Computed values

At the mTASK level, KCuC2 [#131] shows a calculated energy band gap of 2.86 eV. At the PET-OMat-S (machine-learned potential) level, PdAuAgGa [I-4m2] shows an atomic volume of 16.5 A^3/atom. At the optPBE-vdW level, MgNi2O3 [#12] shows a highest spin moment of any atom of 1.361 μB. According to r2SCAN, Cd2Sn2P3Sb [#5] has an atomic volume of 27.6 A^3/atom. At the r2SCAN level, Ru2B [Pnnm] shows an atomic volume of 11.7 A^3/atom. At the r2SCAN+rVV10 level, Ta3Co4Rh [#65] (remark: doubtful: the cell and its end members may not have kept one structure) shows a mixing energy relative to Ta3Rh5 and Ta3Co5 in the Cmmm structure of 8.694 meV per atom. At the MS-PBEl level, MnSnS4 [P2/m] (+3% shear strain between [010] and [001]) shows a DOS near E_F (about ±0.2 eV) of 0.052 states/eV per atom, a spin polarisation of the electronic states near the Fermi level of 24.21 % and a highest spin moment of any atom of 3.092 μB. In the lab, Mo0.5Ru0.5 (alloy) shows a band gap of 0 eV (a metal, no gap). According to MS1, MoRu [#51] has a calculated energy band gap of 0.00 eV. According to HSE06, InAl3O6 [#8] has an atomic volume of 10.5 A^3/atom. At the r2SCAN+D3(BJ) level, Mo2SeTe3 [#6] (uniaxially strained by +3% along [100]) shows an atomic volume of 25.0 A^3/atom. According to HSE06, CsPdBr3 [C2/m] (+4.5% biaxial strain in the (100) plane) has a calculated min. direct gap of 2.614 eV. At the PBEsol level, LaInSe3 [P21/m] (on the lattice of YInSe3) (remark: without LO-TO splitting) shows a maximum zone-center phonon frequency (no LO-TO splitting) of 251 cm⁻¹. At the PBEsol+DMFT level, WMo3S8 [P-6m2] shows a calculated energy band gap of 0.84 eV. According to MS-B86bl, tungsten dioxide (WO2) [#225] ((001) biaxial strain, ε = +0.5%) has a DOS near E_F (about ±0.2 eV) of 1.499 states/eV per atom, a mean carrier speed at the Fermi energy of 1.954 10⁵ m/s, an elastic strain energy of 0.153 meV per atom and a mean in-plane stress σ_∥ (positive = tensile) of 0.710 GPa. At the r2SCAN level, Re4S4Te3Se [#160] ((0001) biaxial strain, ε = +0.5%) (remark: without LO-TO splitting) shows a maximum zone-center phonon frequency (no LO-TO splitting) of 457 cm⁻¹. At the r2SCAN level, CaNi2Ge2 [#139] shows an electron-phonon resistivity at 300 K of 18.4 μΩ-cm.